Computed values

| crystal | case | method | remark | result |
|---|---|---|---|---|
| threefold-coordinated Si site (two Si neighbors, one O neighbor) with Cl added to its dangling bond near the Al2O3/Si(001) boundary | interface 1 (Al2O3 on the upper Si(001) face), 0.6 Å into the Si | HSE | one site in one model; the site was built around H, so may be tight; a lower structure may be missing; not checked against measurements | chlorine binding energy (positive when bound, relative to the free atom) for a charge-conserving reaction at q = 0 3.47 eV; binding energy relative to an isolated Cl atom with the Fermi level at the Si valence band maximum (positive = bound) 2.89 eV; binding energy referenced to a single Cl atom in vacuum (Fermi level midway between the Si VBM and CBM, positive for exothermic binding) 3.45 eV; binding energy relative to an isolated Cl atom with the Fermi level at the Si conduction band minimum (positive = bound) 3.28 eV |
| gallium dangling bond back-bonded to three N atoms with an Cl atom added, near the interface of SiO2 on the polar faces of Al0.25Ga0.75N | Al0.25Ga0.75N side of interface 1 with SiO2 (Al0.25Ga0.75N(0001), metal polarity), distance 0.6 Å | HISS | one site in one model; the site was built around H, so may be tight; a lower structure may be missing; the passivant doesn't stay bonded at the defect; the defect moves or rebonds away from this site; not checked against measurements | chlorine binding energy (positive when bound, relative to the free atom) for a charge-conserving reaction at q = 0 3.84 eV; binding energy relative to an isolated Cl atom (positive if bound) with the Fermi level at the valence band maximum of Al0.25Ga0.75N 0.27 eV; binding energy relative to an isolated Cl atom with the Fermi level at midgap of Al0.25Ga0.75N (positive = bound) 2.57 eV; energy cost of removing the bound Cl as a free atom with EF at the conduction band edge of Al0.25Ga0.75N 3.49 eV |